At the r2SCAN meta-GGA level, ZrVO4 (Pc) shows a formation enthalpy of -3.15 eV atom⁻¹.
According to MS0, ZnPbHgSnS4 (Pmm2) (remark: doubtful: it includes the strain energy of another functional's geometry) has a formation enthalpy of -0.26 eV atom⁻¹.
According to r2SCAN meta-GGA, Li2GaF5 (P4/mmm) has a formation enthalpy of -2.72 eV atom⁻¹.
At the r2SCAN meta-GGA level, BaGa3Mg (I4mm) shows a formation enthalpy of -0.38 eV atom⁻¹.
At the HSE06 hybrid DFT level, InGa2BN4 (R3m) shows a formation enthalpy of -0.16 eV atom⁻¹.
According to rVV10, Ga4TeS3 (P3m1) has a formation enthalpy of -0.59 eV atom⁻¹.
At the rev-vdW-DF2 level, YAu2Cd (Fm-3m) (remark: doubtful: it includes the strain energy of another functional's geometry) shows a formation enthalpy of -0.70 eV atom⁻¹.
According to GAM, MoW2Ru3Ni6 (C2/m) has a formation enthalpy of 0.04 eV atom⁻¹.
According to DFT (PBEsol), Sr2CaAu (Amm2) has a formation enthalpy of -0.35 eV atom⁻¹.
At the DFT (PBEsol) level, Cd4HgS3Te2 (R3m) shows a formation enthalpy of -0.41 eV atom⁻¹.
According to DFT (PBEsol), Zn2Cd2SSe2Te (Amm2) has a formation enthalpy of -0.54 eV atom⁻¹.
According to mBEEF, Zr2SnS6 (P-3m1) (remark: doubtful: it includes the strain energy of another functional's geometry) has a formation enthalpy of -1.29 eV atom⁻¹.